DFT results

Ca5VO6 (calcium vanadium oxide) in C2/m; r2SCAN+U; net moment 0.00 μB per atom
intermetallic CuBe7Al in I41md; r²SCAN; net moment 0.00 μB per atom
Be6SiO8 in I-42m; r²SCAN; net moment 0.00 μB per atom
AlNOF4 in Pbcm; r2SCAN+rVV10; net moment 0.00 μB per atom
ZrTeSe2 in Pnma; r2SCAN+rVV10; net moment 0.00 μB per atom
Ca3MgAlCO2N in R3m; HSE06; net moment 0.00 μB per atom
Hf2Si3 in I-4m2; r2SCAN+rVV10; net moment 0.00 μB per atom
Ta2CAs in P63/mmc; r²SCAN; net moment 0.00 μB per atom
Cu2HgTiSe4 (copper mercury titanium selenide) in P-42m; r²SCAN; net moment 0.00 μB per atom
NbMoO4 (niobium molybdenum oxide) in P-421m; HSE06; net moment 0.00 μB per atom
Hg2GeSiP4 in I-4; HSE06; net moment 0.00 μB per atom
ordered Hf0.5Zr0.5B2 in P6/mmm; r²SCAN; net moment 0.00 μB per atom